Calculations on Cl on O's site in amorphous InGaZnO4 (cooled at 270 K/ps) (at an O site originally bonded to Ga at 1.90 Å, Ga at 2.04 Å, In at 2.12 Å, In at 2.30 Å) with r2SCAN (remark: a learned potential made the glass; not checked against measurements; one site in one model; includes a lasting rearrangement of the glass) yield a reaction energy for filling the oxygen vacancy with ½Cl2 (charge state 0 → +1, Fermi level at the CBM, negative if favorable) of -1.96 eV and a reaction energy for filling the oxygen vacancy with ½Cl2 (charge state +2 → +1, Fermi level at the CBM, negative if favorable) of -0.56 eV.